Calculated properties

| compound | symmetry | case | experimental value | theory | remark | result |
|---|---|---|---|---|---|---|
| Li2CN2 | I4/mmm | - | - | HSE06@PBE | - | computed band gap 4.85 eV |
| Ga2TiZn | P4/mmm | neutral titanium-site vacancy, supercell size: 32 atoms | - | DFT-PBE | - | mean outward shift of the defect site's first shell of neighbours -0.064 Å; largest shift of a host atom 0.074 Å |
| Bi2Se3 | Pnma | bismuth-site chromium (site 1 of 2), x_Cr = 6.25% | - | PBE+D3(BJ) | - | lattice constant a 11.62 Å; lattice constant b 4.084 Å; lattice constant c 11.43 Å; mean distance from the doped site to its 7 nearest neighbours 2.863 Å; change in volume per atom -1.215 % |
| quartz (O2Si) | P3221 | oxygen-site nitrogen, x_N = 5.56% | undoped O2Si (quartz, P3121): band gap 9.0 eV (approximate) | HSE06@PBE | - | computed widest gap near the Fermi level 3.722 eV; computed gap between filled and empty levels 2.883 eV; net spin moment of the cell 1 μB; largest spin moment on one atom 0.283 μB |
| cubic Laves phase Rh2Y | - | yttrium-site lanthanum, x_La = 12.5% | - | DFT-PBEsol | - | lattice constant a 7.462 Å; mean distance from the doped site to its 16 nearest neighbours 3.151 Å; change in volume per atom 0.832 % |
| famatinite Cu3SbS4 | I-42m | neutral Cu-on-S antisite, 32-atom cell | - | DFT-r2SCAN | - | mean outward shift of the defect site's first shell of neighbours 0.210 Å; largest shift of a host atom 0.407 Å |
| HfSSe | P3m1 | - | - | CHGNet 0.3.0+D3(BJ) (machine-learned potential) | - | volume 22.6 Å³/atom |
| N3TiVZr | P3m1 | nitrogen-site chlorine (next to 3 Ti and 3 V), x_Cl = 16.7% | - | DFT-PBE | - | density of states within about 0.4 eV of the Fermi level 0.536 states/eV per atom |
| Bi2In2Ni3 | C2/m | (001) surface plane, film thickness 15.4 Å | - | DFT-PBEsol | - | density of states within about 0.2 eV of the Fermi level 0.502 states/eV per atom |
| HSeY | P-6m2 | yttrium-site zirconium, biaxially strained by +0.5% in the ordered crystal's own (0001) plane, 1 out of 8 | - | DFT-PBE | doubtful | net spin moment of the cell 0.242 μB; largest spin moment on one atom 0.077 μB |
| Al2C3Hf5 | R-3m | carbon-site boron (site 1 of 2), x_B = 16.7% | - | DFT-PBE | - | lattice constant a 3.295 Å; lattice constant c 51.39 Å; mean distance from the doped site to its 6 nearest neighbours 2.348 Å; change in volume per atom 1.256 % |
| HfTiN | Cmmm | Zr substituting for Hf, 1 in 8 | - | DFT-PBEsol | - | density of states within about 0.4 eV of the Fermi level 0.482 states/eV per atom |
| Cu4Si2Zr3 | P31m | neutral silicon interstitial, 27-atom simulation cell, with respect to the elemental phases | - | PET-OMAD-S (machine-learned potential) | - | formation energy 1.78 eV |
| BeS2TeZn2 | Imm2 | neutral tellurium-site vacancy, 30-atom simulation cell, with respect to the elemental phases | - | DFT-r2SCAN | doubtful: it includes the strain energy of another functional's geometry | formation energy 2.45 eV |
| zinc-blende GaAs | F-43m | (110) surface, 16.3 Å film | surface energy 0.73 J/m² (single crystal, (110) face, indentation bend fracture) | DFT-PBEsol | doubtful: it includes the strain energy of another functional's geometry | surface energy 0.73 J/m2 |
| Bi2Te3 | R-3m | sheet, 1 layer | Bi2Te3 (R-3m): electron affinity 5.2 eV | r2SCAN+D3(BJ) | - | electron affinity 4.23 eV |